Computed values

At the PET-OMat-S (machine-learned potential) level, Cd3Zn2Se2Te3 (Imm2) shows a bulk modulus of 41 GPa.
According to WC, Pb4SnSe2Te3 (Imm2) has a mean electron effective mass of 0.12 electron masses.
At the B1WC level, Pb3CdS4 (Amm2) shows a calculated smallest direct gap of 1.564 eV.
According to HSE06, NaBe2Zn2P3 (R3m) (R3m order with 50% unlike pairs) has a median energy of the optical transitions of 5.333 eV and an energy relative to the R-3m order with 67% unlike pairs of -18.56 meV/atom.
According to BEEF-vdW, Hf3TiSe8 (R-3m) (on the lattice of Hf3TiS8) has a density of states within about 0.4 eV of the Fermi level of 0.199 states/eV per atom.
At the r²SCAN level, CdPbAs2 (Ama2) shows a density of 6.476 g/cm³, a mean distance to the nearest neighbour of 2.659 Å, a lattice constant a of 8.816 Å, a lattice constant b of 8.781 Å, a lattice constant c of 12.44 Å and a mean distance from the Pb site to its 4 nearest neighbours of 2.747 Å.
At the r²SCAN level, Ni6ZnGe (P-6m2) shows a formation energy of -0.2 eV per atom.
According to rVV10, C2H4Sb4 (Cc) (at 3 GPa) (remark: without LO-TO splitting) has a highest zone-center phonon frequency of 2938 cm⁻¹.